Calculated properties

According to HSE06 on r2SCAN geometries, a Zn atom (bonded to 4 O; 2.64 Å from the defect) at interstitial H (charge -1; as a hydroxyl; nearest metals Zn at 2.4 Å, In at 2.5 Å, Zn at 2.6 Å, In at 2.7 Å and Zn at 2.7 Å) in amorphous In-Zn oxide (In:Zn = 1:2) (remark: such values missed their lab check; a learned potential made the glass; it may ionize in a larger cell; metals trap two of the electrons, and in HSE06 such forms are almost never as stable as charge +1) has a C_Q (e²qQ/h) of ⁶⁷Zn of -17.8 MHz.

At the hybrid DFT (HSE06) level, interstitial oxygen in low-density amorphous InGaZnO4 (5.24 g/cm³) (where the defect of charge 0 is a peroxide species, each O coordinated to Ga and Zn, the first at 1.89 and 2.11 Å, the second at 1.93 and 2.18 Å, respectively) (remark: a learned potential made the glass; not checked against measurements, and a related check on crystals missed; a single hole may be bound too weakly; one site in one model; includes a lasting rearrangement of the glass; a lower form of another sort isn't counted) shows a double acceptor level (1-/2-) below Ec of 1.99 eV and a double acceptor level (1-/2-) above Ev of 0.50 eV.

According to DFT (r2SCAN), Si-site W at the Si-core Frank partial dislocation of vacancy character in hexagonal silicon carbide (SiC) (P6_3mc) (4H polytype, b = 1/4[0001], line direction ⟨11-20⟩, fault plane (0001), lowest-energy core found, one defect every 12.3 Å along the line) (remark: not checked against measurements) has a (+1/0) transition level above the bulk valence band maximum for the defect at the dislocation core of 0.94 eV, a (0/-1) transition level above the bulk valence band maximum for the defect at the dislocation core of 1.62 eV, an ε(+2/+1) − E_VBM in the bulk of 0.77 eV and an ε(+1/0) − E_VBM in the bulk of 1.34 eV.

According to r2SCAN+rVV10 on rev-vdW-DF2 geometries, an ordered monolayer of the thiol C11H22S (R-SH → RS* + H*, R = undec-10-enyl, H* on a surface anion) on pristine GaN(10-10) (coverage 4.06 molecules nm⁻², 2 per surface cell) (remark: this kind of calculation missed its lab check; such changes were mostly too negative) has a Φ_coated − Φ_uncoated (step in E_vac at zero band bending) of -0.57 eV.

At the HSE06 ΔSCF on r2SCAN+rVV10 geometries level, a surface O atom (bonded to Si, and to Al of the adsorbate; 0.4 Å below the adsorbate-free surface's top heavy atom) beside the adsorbed product of the step O-AlH2(NMe3)* + O3 → O-AlH(NMe3)(OOOH)* (earlier: AlH3(NMe3) binds at O-H and loses H as H2) on α-cristobalite SiO2 (101) with silanol number αOH = 4.9 nm⁻² (single silanols) (adsorption density 0.61 nm⁻²) (remark: its lab check passed, but had no case like this; the product may have lower forms) shows an EB(O 1s) (adsorbate-free surface E_vac = 0, calibrated to one experimental line) of 537.07 eV and an O 1s binding energy shift relative to the substrate peak of -0.88 eV.

According to r2SCAN on HSE06 geometries, a defect pair of B incorporated on the Mg sublattice and a missing O atom in rock-salt magnesium oxide (charge +2, spin 1/2, about Cs symmetry, nucleus: Mg with 5 O at 2.03 to 2.21 Å, 3.05 Å from the atom with the most spin, mean of 2 alike) (remark: the isotropic part lacks core polarization) has an isotropic HFCC of magnesium-25 of -17.0 MHz and a b(²⁵Mg) = (A∥ − a)/2 of -1.77 MHz.

According to LAK on r2SCAN geometries, an O atom (bonded to 3 Ga; 2.92 Å from the defect) at an O vacancy (charge +2; the missing O was bonded to 1 In and 3 Ga; nearest metals In at 2.0 Å, Ga at 2.3 Å, Ga at 2.3 Å, Ga at 2.6 Å and Ga at 3.4 Å) in a-InGaZnO (In:Ga:Zn = 1:2:1) (remark: such values missed their lab check; a learned potential made the glass; includes a lasting rearrangement of the glass) has a ¹⁷O quadrupole coupling constant (C_Q) of 5.55 MHz.

According to DFT (r2SCAN), interstitial O near the interfaces of the HfO2/SiO2/Si(001) structure (0.1 Å into the amorphous SiO2 from interface 2, the first interface of SiO2 with HfO2, bonded to 1 Hf + 1 O + 1 Si at charge 0, bonded to 1 Hf + 1 Si at charge -2, Fermi level at the VBM of Si, against O2 molecules) (remark: one site in one model; its depth differs with its charge; not checked against measurements) has a defect formation energy in charge state -1 of 0.06 eV.

At the RPBE level, a defect pair of N incorporated on the S sublattice and Nb incorporated on the W sublattice in 2H-tungsten disulfide (2H, expt. lattice constants, q = 0, Cs defect symmetry) shows an average distance between the defect N atom and 2 neighboring W atoms of 2.000 Å.

According to PBEsol on r2SCAN geometries, the recoil ejection of S from the surface of initially adsorbate-free Cu(110) slab with S added at an areal density of 16.7 nm⁻² (T = 0 K, cell area A = 0.72 nm², outward recoil ⊥ surface, outermost S bound to 4 substrate Cu atoms) (remark: the same calculation in r2SCAN missed its lab check on differences between elements' cohesive energies) has a neutral S removal energy at frozen geometry of 5.55 eV.

According to rev-vdW-DF2, adsorbed OH on Rh(211) (cyclopentadienyl precoverage 1.7 nm⁻²) (A = 1.78 nm²) (remark: this method missed its lab check on clean surfaces; the search may have missed a lower arrangement of the layer; the clean surface's cell may differ in width) has a change in adsorption energy relative to the clean surface (positive = weaker binding) of 0.04 eV.

At the LAK ΔSCF on r2SCAN geometries level, an In atom (with a share of the trapped electrons; neighbours O at 2.16, 2.18, 2.25, 2.44 and 2.52 Å; nearest metal In at 3.24 Å; 2.05 Å from the defect) at an O vacancy (charge 0; the missing O was bonded to 4 In; nearest metals In at 1.8 Å, In at 2.0 Å, In at 2.4 Å, In at 2.6 Å and In at 3.3 Å) in amorphous In-Ga oxide (In:Ga = 3:1) (remark: not checked against measurements; a learned potential made the glass; it may ionize in a larger cell) shows an In 3d chemical shift in binding energy, referenced to the average of all In sites in the defect-free film of -0.04 eV.

According to r2SCAN ΔSCF on r2SCAN+rVV10 geometries, a C atom (bonded to H, N and C; one of 2 alike) of intact adsorbed pyridine on TiO2(101) (anatase, clean surface) (adsorption density 0.86 nm⁻²) (remark: not checked against measurements) has a C 1s core-level shift relative to C bound to H, N and C in pyridine vapour of 0.02 eV, an initial-state part of the C 1s shift (relative to C bonded to H, N and C in gaseous pyridine) of 1.32 eV and a final-state (screening) part of the C 1s shift (relative to C bonded to H, N and C in gaseous pyridine) of -1.30 eV.

At the DFT (r2SCAN) level, a Ga atom (bonded to 5 O; 3.66 Å from the defect) at interstitial H (charge -1; as H on metal; nearest metals In at 1.7 Å, In at 3.0 Å, Ga at 3.1 Å, Ga at 3.3 Å and Ga at 3.6 Å) in a-InGaZnO (In:Ga:Zn = 2:3:1) (remark: not checked against measurements; a learned potential made the glass; usually not the lowest form at this charge; without the cell's charged background, about 0.2 eV higher per unit of positive charge; with the core hole its sign may differ) shows an initial-state Ga 1s core-level binding energy shift relative to the Ga average in the defect-free film of -0.15 eV and an initial-state Ga 1s core-level shift (CLS) from the same atom's binding energy in the pristine structure of -0.08 eV.

According to PW6B95-D3(BJ)//ωB97X-D3(BJ) (ωB97X-V for some structures), an intermediate in the gas-phase ligand-exchange reaction MoOF4 + Al(C2H5)3 → MoO(C2H5)F3 + Al(C2H5)2F (on the singlet surface, new bonds made with the old ones still present) (remark: not checked against measurements) has a relative enthalpy at 298 K (vs. separated reactants) of -75.2 kJ/mol.

According to RPBE//rev-vdW-DF2, the surface reaction SiH4* → SiH3* + H* on CoSi (100), Co/Si-terminated, carrying 1.9 Cp per nm² beforehand (A = 1.56 nm²) (remark: not checked against measurements) has a ΔrE for separately adsorbed species of -0.19 eV.

At the rev-vdW-DF2 level, the sublimation In2(C8H18As)2(Et)4(s) → In2(C8H18As)2(Et)4(g) (C8H18As has SMILES CC(C)(C)[As-]C(C)(C)C) (molecular crystal, space group P2/c, Z = 2 in the primitive cell) (remark: this method missed its lab check on differences between like compounds; this functional's sublimation energies depend on the pseudopotentials) shows a subl. enthalpy (298 K) of 153.2 kJ/mol.

At the ωB97X-D3(BJ) level, the gas-phase protolysis NiCp2 + PH3 → Ni(PH2)Cp + CpH shows a Ni–C bond distance (reacting bond, first reactant) of 2.19 Å, a Mayer's bond order for the reacting nickel-carbon bond in the first-listed reactant of 1.87, a Hirshfeld charge of Ni in the first reactant of 0.23 e, a separation between the H and P atoms of the second reactant's reacting bond of 1.42 Å and a MBO(H–P) for the reacting bond in the second reactant of 0.98.

At the harmonic transition-state theory on optB88-vdW//rev-vdW-DF2 level, the reaction SiH2SiH2* → 2 SiH2* on Sc/Si-terminated ScSi(010) (axes c < a < b) (remark: the same calculation in rev-vdW-DF2 missed its lab check on barriers) shows a lg(k_fwd/s⁻¹) at 200 °C of 5.0, a lg(k_fwd/s⁻¹) at 300 °C of 6.4, a lg(k_fwd/s⁻¹) at 400 °C of 7.4 and a common logarithm of the rate constant of the back reaction in s⁻¹ per site, at 300 °C and unit coverages of 7.0.

According to r2SCAN on HSE06 geometries, a defect pair of Lu incorporated on the Hf sublattice and Nb incorporated on the Hf sublattice in monoclinic hafnium oxide (P2_1/c) (charge -1, spin 1/2, about C1 symmetry, nucleus: Nb with 7 O at 2.00 to 2.27 Å, part of the defect and with the most spin) has a site spin magnetisation (Voronoi-cell integration) of 0.742 electrons.

At the r2SCAN ΔSCF level, an O atom (bonded to 3 Hf at 2.07 to 2.13 Å; 2.3 Å from the defect's centre; 3.7 Å into the monoclinic HfO2(010) from the electrode's outer plane) at an O vacancy (1.7 Å into the monoclinic HfO2(010) from the electrode's outer plane) in a stack of Mo(110)–monoclinic HfO2(010)–Mo(110) junction with O added at an areal density of 5.6 nm⁻² (remark: atoms' shifts narrowly missed their lab check; one small model of the interface) shows a ΔBE (O 1s, same atom, with defect minus without) of 0.16 eV.

According to hybrid DFT (HSE06), a defect pair of Al incorporated on the B sublattice and antisite B on the N sublattice in hexagonal boron nitride (at the measured lattice, charge +1, spin 1/2, about Cs symmetry, nucleus: B with 2 N at 1.40 to 1.46 Å and 1 B at 1.60 Å, 1.6 Å from the atom with the most spin, mean of 2 alike) (remark: in a test radical the isotropic part was over 25% off the all-electron value) has a ¹¹B isotropic HFCC of -20.3 MHz and a dipolar hyperfine coupling T of ¹¹B (A∥ = a_iso + 2T) of 2.46 MHz.

At the r2SCAN+rVV10 level, the reaction Ca-O + HF → Ca-F + H-O of one molecule with one Ca-O bond in non-crystalline CaMgSi2O6 (for cleavage of one typical Ca–O bond of length 2.43 Å, Ca center bound to 7 O, departing O bound to 1 Si and 3 Ca, angles at O of 105°, 110° and 117° to the bond) (remark: this method missed its lab check on reaction energies; a learned potential made the glass; other bonds change too; the search is unsure in glasses with a metal) shows an E(product) − E(empty glass) − E(free molecule) of -0.25 eV.

According to TASK, interstitial O near the interface of SiO2 on Si0.75Ge0.25(001) strained to Si (1.8 Å into the Si0.75Ge0.25 from interface 1, bonded to 2 Si at charge 0, bonded to 2 Si at charge -2) (remark: one site in one model; one charge is only metastable; the defect moves or rebonds away from this site; its depth differs with its charge; the same calculation in HSE06 missed its lab check) has an ε(0/-2) − E_VBM, Si0.75Ge0.25 of 2.26 eV.

At the DFT (r2SCAN) level, Ga on Hf's site near the interface of amorphous HfO2 on amorphous In3GaZn2O8 (5.8 Å into the amorphous HfO2 from interface 1, at a site bonded to 6 O) (remark: one site in one model; shallow levels aren't counted) shows a stable defect charge from VBM to CBM of amorphous In3GaZn2O8 of -1 e.

According to optB88-vdW//rev-vdW-DF2, the reaction RuH(PF3)4* → RuH(PF3)3* + PF3* on Al/Ru-terminated RuAl(110) (remark: the same calculation in rev-vdW-DF2 missed its lab check; a lower path, on which other bonds change too, may exist) has an ETS − EIS, with the adsorbed reactant as initial state of 0.37 eV.

According to DFT (r2SCAN), substitutional F at the O site in a-InGaZnO with In:Ga:Zn = 5:1:6 (on O site, pre-defect bond distances to Ga/In/In = 1.84/2.06/2.16 Å) (remark: a learned potential made the glass; not checked against measurements; one site in one model; includes a lasting rearrangement of the glass) has a Fermi level, counted upwards from the conduction band minimum, at which the ion takes two electrons and parts into a neutral O vacancy and a distant ion (charge +1) of 0.51 eV.

According to hybrid DFT (HSE06), an O vacancy with added H near the interface of amorphous SiO2 on β-Ga2O3(-201) (1.0 Å into the β-Ga2O3 from interface 1) (remark: one site in one model; not checked against measurements) has a detachment energy of hydrogen as a free atom, with the charge state staying at +1 of 3.79 eV and a binding energy (positive if bound) relative to a free H atom (Fermi level at the CBM of β-Ga2O3) of 3.01 eV.

At the PBEsol ΔSCF on r2SCAN+rVV10 geometries level, a C atom (in C12H10Co2O6; bonded to C, O and Co, and to Al of the surface; one of 2 alike) of reacted dicobalt hexacarbonyl tert-butylacetylene (rearranged) on adsorbate-free Al(111) (adsorption density 0.91 nm⁻²) (remark: not checked against measurements; other products may be lower) shows a core-level C 1s binding-energy shift (relative to C bonded to O and Co in gaseous CCTBA, a mean over 6 such atoms, after adding the adsorbate-free surface's work function) of -3.99 eV.

According to rev-vdW-DF2, an ordered monolayer of the carboxylic acid C7H5F9O2 (R-COOH → RCOO* + H*, R = 1H,1H,2H,2H-perfluorohexyl, H* on a surface anion) on bare monoclinic WO3(001) (3.69 molecules per nm², 2 per cell) (remark: this kind of calculation missed its lab check; such tilts were far too large; protons moved, so the layer isn't quite the equation's product) has an average inclination of the tails to the substrate normal of 26.5 degrees.

According to r2SCAN+rVV10, the reaction Si-H* + SiH2(NEt2)2 → Si-NEt2* + SiH3(NEt2) (ligand's swap with surface hydrogen) on H-terminated Si(100)-(2×1) with one H per dimer atom (simulation cell of area 1.18 nm²) (remark: not checked against measurements) has an adsorption energy E_ads of the reactant (negative = exothermic) of -0.64 eV, a reaction energy from separated reactants to separated products of 0.09 eV, a reaction energy ΔEr before product desorption, referenced to the separated reactants of -0.38 eV and a ΔE for desorption of the volatile product of 0.47 eV.

According to hybrid DFT (HSE06), Mn incorporated on the Al sublattice in 2H-aluminum nitride (charge -1, spin 5/2, about C3v symmetry, nucleus: N with 4 Al at 1.89 to 1.90 Å, 3.09 Å from the atom with the most spin) has a smallest-magnitude principal value of the ¹⁴N hyperfine tensor of 0.61 MHz, an intermediate-magnitude principal value of the ¹⁴N hyperfine tensor of 0.61 MHz, a largest-magnitude principal value of the ¹⁴N hyperfine tensor of 1.48 MHz and a core polarisation term of the ¹⁴N isotropic HFCC of -0.10 MHz.